* H-terminated Si0.5Ge0.5(100)-(2×1) with one H per dimer atom, etch step (*Ge)(*Si)(*SiH)GeH + H(g) → (*Ge)(*SiH)GeH2 + *Si• (H• breaking the Ge-Si back bond, from the Ge side), at a site with one Ge that starts bonded to H at 1.54, Si at 2.40, Si at 2.46 and Ge at 2.44 Å, whose 2.40 Å bond breaks, 1.22 nm² cell: r2SCAN+rVV10 (remark: one random arrangement of the alloy) d(Ge–H) of the new bond in the product 1.55 Å